Simulation summary

We ran DD-RSH-CAM on Cr on Ge's site in GeSi3 [P-4m2] (an ordered alloy) (remark: may be too deep; less sure for a partly filled d or f shell; this method missed its lab check) and found that its charge-state transition level (0/−1) referenced to the VBM is 0.61 eV and its charge-state transition level (0/−1) under the CBM is 0.29 eV.

When Ta on Be's site in wurtzite BeO [P63mc] is calculated with HSE06 (remark: spin-orbit coupling matters here, and is left out; less sure for a partly filled d or f shell; the host's gap may be too narrow), the charge-state transition level (0/−1) referenced to the VBM is 7.40 eV and the charge-state transition level (0/−1) under the CBM is 2.17 eV.

We ran DD-r²SCAN on an Al-on-As antisite in AlAs (in its lowest form at each charge) (remark: not checked against measurements) and found that its charge-state transition level (0/−1) referenced to the VBM is 1.29 eV, its pressure coefficient of ε(0/-1) − EV is 3 meV/GPa and its shift per unit pressure of the (0/-1) trap depth measured from the conduction band edge, EC − ET is -21 meV/GPa.

We ran HSE06 on B replacing Si next to a H interstitial defect in β-Si₃N₄ [#176] (net spin 0 μB at charge 0 and 1 μB at charge -1, in a metastable form at charge 0) (remark: one charge is never the lowest (negative U)) and found that its charge-state transition level (0/−1) referenced to the VBM is 4.79 eV and its charge-state transition level (0/−1) under the CBM is 0.98 eV.

When Pt replacing B in hexagonal BN is calculated with G0W0 from r²SCAN + r²SCAN+rVV10 relaxation energies (remark: spin-orbit coupling matters here, and is left out; less sure for a partly filled d or f shell; an unsure finite-size correction; the host's gap may be too narrow; not converged with the cell's size; not checked against measurements), the charge-state transition level (−2/−3) referenced to the VBM is 5.50 eV.

We ran r²SCAN+rVV10 with HSE06 band edges on Bi on W's site in 2H-WSe2 [P63/mmc] (remark: spin-orbit coupling matters here, and is left out; a lower state may be missing; this method missed its lab check) and found that its charge-state transition level (0/−1) referenced to the VBM is 0.55 eV and its charge-state transition level (0/−1) under the CBM is 0.96 eV.

We ran HSE06 on Ni replacing Si in sinoite (Si₂N₂O) (in its lowest form at each charge) (remark: not checked against measurements) and found that its charge-state transition level (−1/−2) referenced to the VBM is 3.36 eV, its pressure coefficient of ε(-1/-2) − EV is 31 meV/GPa and its shift per unit pressure of the (-1/-2) trap depth measured from the conduction band edge, EC − ET is 27 meV/GPa.

We ran r2SCAN on an Ag interstitial defect in m-HfO₂ (in its lowest form at each charge) (remark: not checked against measurements) and found that its charge-state transition level (+2/+1) referenced to the VBM is 0.92 eV, its pressure coefficient of ε(+2/+1) − EV is -1 meV/GPa and its shift per unit pressure of the (+2/+1) trap depth measured from the conduction band edge, EC − ET is 7 meV/GPa.

When H replacing S in zinc-blende CdS [#216] is calculated with HSE06 + a hydrogenic model with r²SCAN's band mass (remark: this method missed its lab check), the charge-state transition level (+1/0) referenced to the VBM is 2.08 eV and the charge-state transition level (+1/0) under the CBM is 0.03 eV.

When As replacing O in low quartz (SiO₂) is calculated with DD-RSH-CAM (remark: the carriers may be the host's own; a charge may not be stable; the host's gap may be too wide; this method missed its lab check), the charge-state transition level (+4/+3) referenced to the VBM is 2.48 eV and the charge-state transition level (+4/+3) under the CBM is 8.45 eV.

When Si-substitutional N in freestanding ML MoSi₂N₄ is calculated with r²SCAN+rVV10 (remark: the carrier is lower when delocalised; such values missed their lab check), the charge-state transition level (+1/0) referenced to the VBM is -0.81 eV, the charge-state transition level (+1/0) under the CBM is 2.72 eV and the CTL (+1/0) w.r.t. vacuum is -6.28 eV.

We ran HSE06 on a missing O atom next to a missing Si atom in zircon-type HfSiO₄ (in its lowest form at each charge) (remark: not checked against measurements) and found that its charge-state transition level (−2/−3) referenced to the VBM is 6.15 eV, its pressure coefficient of ε(-2/-3) − EV is 14 meV/GPa and its shift per unit pressure of the (-2/-3) trap depth measured from the conduction band edge, EC − ET is 10 meV/GPa.

When P replacing Al in α-Al₂O₃ is calculated with DD-RSH-CAM (remark: the host's gap may be too wide), the charge-state transition level (+2/0) referenced to the VBM is 6.04 eV, the charge-state transition level (+2/0) under the CBM is 3.94 eV, the charge-state transition level (0/−2) referenced to the VBM is 7.42 eV and the charge-state transition level (0/−2) under the CBM is 2.56 eV.

We ran DD-r²SCAN on substitutional Mg in Si (net spin 3 μB at charge +1 and 2 μB at charge 0) (remark: the spin is unsure) and found that its charge-state transition level (+1/0) referenced to the VBM is 0.19 eV and its charge-state transition level (+1/0) under the CBM is 0.96 eV. Measurements on Si (Fd-3m) find a defect level below the conduction band of 0.25 eV (for Mg, donor) and a defect level below the conduction band of 0.256 eV (single crystal, for Mg, donor).

We ran HSE06 on a H interstitial defect in C [#227] (remark: the host's gap may be too narrow; not checked against measurements) and found that its charge-state transition level (+1/0) referenced to the VBM is 1.54 eV, its charge-state transition level (+1/0) under the CBM is 3.75 eV, its charge-state transition level (0/−1) referenced to the VBM is 3.91 eV and its charge-state transition level (0/−1) under the CBM is 1.39 eV.

When B replacing F in α-CaF₂ is calculated with HSE06 (remark: the host's gap may be too narrow), the charge-state transition level (0/−1) referenced to the VBM is 7.01 eV, the charge-state transition level (0/−1) under the CBM is 2.44 eV, the charge-state transition level (−1/−2) referenced to the VBM is 8.96 eV and the charge-state transition level (−1/−2) under the CBM is 0.48 eV.

When a C interstitial defect in beta-Ga₂O₃ (net spin 1 μB at charge +3 and 0 μB at charge +2, in a metastable form at charge +2) is calculated with HISS (remark: one charge is never the lowest (negative U); this method missed its lab check), the charge-state transition level (+3/+2) referenced to the VBM is 2.89 eV and the charge-state transition level (+3/+2) under the CBM is 2.50 eV.

When C on Ge's site next to interstitial H in diamond-cubic Ge [Fd-3m] (in its lowest form at each charge) is calculated with HSE06, the charge-state transition level (0/−1) referenced to the VBM is 0.48 eV, the pressure coefficient of ε(0/-1) − EV is -33 meV/GPa and the shift per unit pressure of the (0/-1) trap depth measured from the conduction band edge, EC − ET is 84 meV/GPa.

When a C-on-Si antisite next to a H interstitial defect in 4H-SiC (on the quasi-cubic site of Si, net spin 1 μB at charge 0 and 0 μB at charge -1) is calculated with r2SCAN (remark: this method missed its lab check), the charge-state transition level (0/−1) referenced to the VBM is 2.23 eV and the charge-state transition level (0/−1) under the CBM is 0.38 eV.

When Y replacing Al next to a missing Al atom in AlN (net spin 1 μB at charge -2 and 0 μB at charge -3, in a metastable form at charge -2) is calculated with HISS (remark: this method missed its lab check), the charge-state transition level (−2/−3) referenced to the VBM is 3.15 eV and the charge-state transition level (−2/−3) under the CBM is 3.46 eV.

We ran HSE06 on nitrogen incorporated in place of oxygen in an amorphous In-Zn-O network (In-to-Zn ratio of 1 to 5) (mean over 3 sites with 2 In + 2 Zn around the replaced O) (remark: a learned potential made the glass; not checked against measurements, and a related check on crystals missed) and found that its charge-state transition level (+1/−1) referenced to the VBM is 1.48 eV.

When interstitial Mn in ZrO2 [P42/nmc] is calculated with DD-RSH-CAM (remark: a lower state may be missing; less sure for a partly filled d or f shell; this method missed its lab check), the charge-state transition level (0/−1) referenced to the VBM is 6.01 eV and the charge-state transition level (0/−1) under the CBM is 0.66 eV.

When adsorbed Ni atom (Ni_ad) on free-standing monolayer 1T-PtSe₂ is calculated with r²SCAN+rVV10 + SOC (remark: such values missed their lab check), the charge-state transition level (+2/+1) referenced to the VBM is -0.80 eV, the charge-state transition level (+2/+1) under the CBM is 2.20 eV, the CTL (+2/+1) w.r.t. vacuum is -6.55 eV, the charge-state transition level (+1/0) referenced to the VBM is 0.32 eV, the charge-state transition level (+1/0) under the CBM is 1.08 eV and the CTL (+1/0) w.r.t. vacuum is -5.43 eV.

When adsorbed S atom (S_ad) on free-standing monolayer 1T-PtS₂ is calculated with dielectric-dependent range-separated hybrid r²SCAN (remark: the defect holds the carrier little better than the perfect sheet does; a charge is only barely stable; such values missed their lab check), the charge-state transition level (0/−1) referenced to the VBM is 3.04 eV, the charge-state transition level (0/−1) under the CBM is 0.12 eV and the CTL (0/-1) w.r.t. vacuum is -4.23 eV.

We ran HSE06 on the O adatom on free-standing monolayer SnSe (puckered) (remark: the same atoms are lower as another defect; one charge is never the lowest in HSE06 (negative U); such values missed their lab check) and found that its charge-state transition level (0/−1) referenced to the VBM is 1.30 eV, its charge-state transition level (0/−1) under the CBM is 0.30 eV and its CTL (0/-1) w.r.t. vacuum is -3.47 eV.

We ran HSE06 on substitutional defect Re_Hf in an unsupported 1T-HfS₂ sheet one monolayer thick (remark: such values missed their lab check) and found that its charge-state transition level (0/−1) referenced to the VBM is 1.91 eV, its charge-state transition level (0/−1) under the CBM is 0.28 eV, its CTL (0/-1) w.r.t. vacuum is -5.15 eV, its charge-state transition level (−1/−2) referenced to the VBM is 2.41 eV, its charge-state transition level (−1/−2) under the CBM is -0.23 eV and its CTL (-1/-2) w.r.t. vacuum is -4.65 eV.

When F on O's site in cubic Sc2O3 [Ia-3] (in its lowest form at each charge) is calculated with r2SCAN (remark: not checked against measurements), the charge-state transition level (+1/0) referenced to the VBM is 4.42 eV, the pressure coefficient of ε(+1/0) − EV is 15 meV/GPa and the shift per unit pressure of the (+1/0) trap depth measured from the conduction band edge, EC − ET is -7 meV/GPa.

We ran r²SCAN with HSE06 band edges on Pb replacing Y in cubic Y₂O₃ (on the 8a site with 6 O neighbours at a mean 2.28 Å) (remark: spin-orbit coupling matters here, and is left out; a charge may not be stable; the carriers may be the host's own; the host's gap may be too narrow; this method missed its lab check) and found that its charge-state transition level (−1/−2) referenced to the VBM is 5.36 eV, its charge-state transition level (−1/−2) under the CBM is 0.29 eV, its charge-state transition level (−2/−3) referenced to the VBM is 5.58 eV and its charge-state transition level (−2/−3) under the CBM is 0.07 eV.

When Mo-site Cu in free-standing 2H-MoTe₂ single layer is calculated with HSE06 (remark: the defect holds the carrier little better than the perfect sheet does; such values missed their lab check), the charge-state transition level (−1/−2) referenced to the VBM is 1.57 eV, the charge-state transition level (−1/−2) under the CBM is 0.00 eV and the CTL (-1/-2) w.r.t. vacuum is -3.64 eV.

When Sn replacing Ga next to a F interstitial defect in ZnGaInO₄ [#10] (with its cations ordered, in its lowest form at each charge) is calculated with HSE06 (remark: not checked against measurements), the charge-state transition level (+1/0) referenced to the VBM is 0.64 eV, the pressure coefficient of ε(+1/0) − EV is -33 meV/GPa and the shift per unit pressure of the (+1/0) trap depth measured from the conduction band edge, EC − ET is 56 meV/GPa.

We ran rev-vdW-DF2 on a V_Mo+H_ad defect complex in freestanding 2H-MoS₂ (monolayer) (remark: such values missed their lab check) and found that its charge-state transition level (−1/−2) referenced to the VBM is 2.02 eV, its charge-state transition level (−1/−2) under the CBM is -0.29 eV and its CTL (-1/-2) w.r.t. vacuum is -4.14 eV.

We ran DD-r²SCAN on a missing Zr atom in ZrHfO₄ [#7] (net spin 1 μB at charge -1 and 0 μB at charge -2) and found that its charge-state transition level (−1/−2) referenced to the VBM is 2.19 eV and its charge-state transition level (−1/−2) under the CBM is 4.14 eV.